With r2SCAN, we obtain for CuAgTlAlS4 [I-4] an elastic constant C33 of 80.85 GPa, an elastic constant C44 of 30.75 GPa, an energy of mixing from Ag2TlAlS4 and Cu2TlAlS4 in the I-4 structure of -4.473 meV/atom, a Poisson's ratio (Hill average) of 0.351, a longitudinal speed of sound in a polycrystal of 4.359 km/s and a transverse speed of sound in a polycrystal of 2.088 km/s.
Calculations on a Te atom occupying a Br lattice site in HfCl2Br2 [P2/c] (1/12 substitution) with OFR2 yield a calculated widest gap near the Fermi level of 1.519 eV and a calculated gap between filled and empty levels of 0.559 eV.
With PBEsol, we obtain for HgMgZn2Te4 [Pm] a hole mass (harmonic mean over directions) of 0.184 m_e, a shear modulus (Hill average) of 17.29 GPa, a Young's modulus (Hill average) of 45.90 GPa, a highest zone-centre vibration of the computed cell of 258.8 cm⁻¹, an energy of mixing from HgZn3Te4 and HgMg3Te4 in the Pmm2 structure of 6.402 meV/atom and a Poisson's ratio (Hill average) of 0.327.
With PET-MAD-S 1.6 (machine-learned potential), we obtain for an In atom occupying a Ga lattice site (site 2 of 2) in Ga4Al3P7 [Imm2] (1/8 substitution) a substitution energy of 0.43 eV.